Formula & System & Method & Remark & C_Q(²H) [MHz] & η (EFG) \\
\hline
a-InZnO (In:Zn = 1:2) & H atom (of a hydroxyl; nearest O at 0.976 and 1.90 Å; its O has Zn at 1.97 Å (which has 4 O), Zn at 2.19 Å (5 O)) at interstitial H (charge -1; as a hydroxyl; nearest metals Zn at 2.4 Å, Zn at 2.5 Å, Zn at 2.5 Å, Zn at 2.5 Å and In at 3.1 Å) & HSE06 on r2SCAN geometries & such values missed their lab check, which had only other elements; a learned potential made the glass; it may ionize in a larger cell; metals trap two of the electrons, and in HSE06 such forms are almost never as stable as charge +1; includes a lasting rearrangement of the glass & 0.262 & 0.07 \\